{"compound": "Ga2Ta3Zr", "space_group": "Fmm2", "method": "GGA-PBEsol", "phonon-limited resistivity at 300 K [μΩ cm]": 41}
{"compound": "AlNb2", "space_group": "Fmmm", "lab value": "AlNb2 (sigma, P42/mnm): resistivity = 300 μΩ cm", "method": "GGA-PBEsol", "phonon-limited resistivity at 300 K [μΩ cm]": 22}